{"compound": "rutile GeO2", "space_group": "P42/mnm", "system": "vanadium (V, which isn't a vacancy) on Ge's site", "method": "DD-RSH-CAM", "shortest V–O bond length, q = +1 [Å]": 1.83, "V off-site displacement, q = +1 [Å]": 0.00, "shortest V–O bond length, q = 0 [Å]": 1.90, "V off-site displacement, q = 0 [Å]": 0.00, "shortest V–O bond length, q = -1 [Å]": 1.98, "V off-site displacement, q = -1 [Å]": 0.00}
{"compound": "tetragonal BaTiO3", "space_group": "P4mm", "system": "vanadium (V, which isn't a vacancy) on Ti's site", "method": "HSE", "remark": "the perfect host is probably unstable at 0 K", "shortest V–O bond length, q = +1 [Å]": 1.69, "V off-site displacement, q = +1 [Å]": 0.10, "shortest V–O bond length, q = 0 [Å]": 1.69, "V off-site displacement, q = 0 [Å]": 0.01, "shortest V–O bond length, q = -1 [Å]": 1.91, "V off-site displacement, q = -1 [Å]": 0.05}